Computed values

beta-Si3N4 (P63/m), Ti on Si's site next to interstitial H, net spin 0 μB at charge -1 and 1 μB at charge -2 by HISS (remark: such values missed their lab check) -> vertical emission energy for radiative capture of an electron by the defect in charge state -1 1.01 eV, vertical excitation energy from the defect level to the CBM, initial charge state -2 2.69 eV, vertical luminescence energy for valence-band hole capture, initial defect charge -2 3.93 eV, vertical optical transition energy for hole ionization at q = -1 5.62 eV
baddeleyite-type hafnia, pair made of a carbon atom occupying an oxygen lattice site and a lanthanum atom occupying a hafnium lattice site, oxygen site having 4 hafnium neighbours, mean distance 2.20 Å, excess of spin-up over spin-down worth 0 μB at charge -1 and 1 μB at charge -2, charge -2 relaxed to a metastable form by r2SCAN meta-GGA (remark: a lower electronic state was found; the host also self-traps holes; such energies were too low in their lab check) -> vertical luminescence energy for valence-band hole capture, initial defect charge -2 1.21 eV
HfZrO4 (Pc), vacancy of O next to a vacancy of Zr, on the O site with 2 Hf + 1 Zr neighbours at a mean 2.11 Å, net spin 0 μB at charge +2 and 1 μB at charge +1, in a metastable form at charge +2 by HISS (remark: a lower electronic state was found; such values missed their lab check) -> vertical emission energy for radiative capture of an electron by the defect in charge state +2 4.10 eV
rutile (titanium dioxide), osmium atom occupying a titanium lattice site, M_tot = 0 μ_B at q = +4, M_tot = 1 μ_B at q = +3 by HISS (remark: an unsure charge correction; depends on the cell's size; such values missed their lab check) -> vertical emission energy for radiative capture of an electron by the defect in charge state +4 2.46 eV
4H-silicon carbide, pair made of a fluorine atom occupying a carbon lattice site and a fluorine interstitial, C(k) site, total magnetization 1 μ_B (q = +1) and 0 μ_B (q = 0) by DD-r²SCAN (remark: such values missed their lab check) -> vertical emission energy for radiative capture of an electron by the defect in charge state +1 0.41 eV, vertical excitation energy from the defect level to the CBM, initial charge state 0 0.71 eV, vertical luminescence energy for valence-band hole capture, initial defect charge 0 2.80 eV, vertical optical transition energy for hole ionization at q = +1 3.09 eV
theta-Al2O3 (C2/m), vacancy of O, on the O site with 3 Al neighbours at a mean 1.83 Å, net spin 0 μB at charge +2 and 1 μB at charge +1 by r2SCAN meta-GGA (remark: one charge is never the lowest (negative U); such energies were too low in their lab check) -> vertical emission energy for radiative capture of an electron by the defect in charge state +2 0.69 eV, vertical excitation energy from the defect level to the CBM, initial charge state +1 5.31 eV, vertical luminescence energy for valence-band hole capture, initial defect charge +1 0.26 eV, vertical optical transition energy for hole ionization at q = +2 4.88 eV
c-silicon, pair made of a substitutional indium atom and a carbon interstitial, M_tot = 1 μ_B at q = 0, M_tot = 0 μ_B at q = -1 by HSE06 hybrid DFT (remark: such energies were too low in their lab check) -> vertical emission energy for radiative capture of an electron by the defect in charge state 0 0.38 eV, vertical excitation energy from the defect level to the CBM, initial charge state -1 0.58 eV, vertical luminescence energy for valence-band hole capture, initial defect charge -1 0.56 eV, vertical optical transition energy for hole ionization at q = 0 0.76 eV
bixbyite In2O3 (Ia-3), Ir on In's site, on the In site with 6 O neighbours at a mean 2.18 Å, net spin 1 μB at charge +1 and 0 μB at charge 0 by HISS (remark: such values missed their lab check) -> vertical emission energy for radiative capture of an electron by the defect in charge state +1 0.17 eV, vertical excitation energy from the defect level to the CBM, initial charge state 0 1.79 eV
zinc-blende gallium phosphide, arsenic atom occupying a gallium lattice site, M_tot = 0 μ_B at q = +2, M_tot = 1 μ_B at q = +1 by HISS (remark: the same atoms are lower as another defect; such values missed their lab check) -> vertical emission energy for radiative capture of an electron by the defect in charge state +2 1.22 eV, vertical excitation energy from the defect level to the CBM, initial charge state +1 1.76 eV, vertical luminescence energy for valence-band hole capture, initial defect charge +1 0.78 eV, vertical optical transition energy for hole ionization at q = +2 1.32 eV
hexagonal gallium nitride, pair made of a lithium atom occupying a gallium lattice site and a magnesium atom occupying a gallium lattice site, M_tot = 2 μ_B at q = -1, M_tot = 1 μ_B at q = -2 by HSE06 hybrid DFT (remark: the pair isn't bound at some charges; such energies were too low in their lab check) -> vertical emission energy for radiative capture of an electron by the defect in charge state -1 1.47 eV, vertical optical transition energy for hole ionization at q = -1 1.74 eV
monoclinic zirconium dioxide (P21/c), arsenic atom occupying a zirconium lattice site, M_tot = 0 μ_B at q = +1, M_tot = 1 μ_B at q = 0 by HSE06 hybrid DFT (remark: one charge is never the lowest (negative U); the host also self-traps holes; such energies were too low in their lab check) -> vertical luminescence energy for valence-band hole capture, initial defect charge 0 0.81 eV, vertical optical transition energy for hole ionization at q = +1 4.90 eV
zinc-blende gallium arsenide, molybdenum atom occupying a gallium lattice site, M_tot = 2 μ_B at q = +1, M_tot = 1 μ_B at q = 0 by HISS (remark: the spin is unsure; such values missed their lab check) -> vertical emission energy for radiative capture of an electron by the defect in charge state +1 0.73 eV, vertical excitation energy from the defect level to the CBM, initial charge state 0 0.88 eV, vertical luminescence energy for valence-band hole capture, initial defect charge 0 0.83 eV, vertical optical transition energy for hole ionization at q = +1 0.99 eV
wurtzite AlN (P63mc), vacancy of Al next to a vacancy of N, net spin 1 μB at charge -1 and 0 μB at charge -2 by HSE06 hybrid DFT (remark: such energies were too low in their lab check) -> vertical emission energy for radiative capture of an electron by the defect in charge state -1 1.84 eV, vertical excitation energy from the defect level to the CBM, initial charge state -2 3.91 eV, vertical luminescence energy for valence-band hole capture, initial defect charge -2 1.68 eV, vertical optical transition energy for hole ionization at q = -1 3.75 eV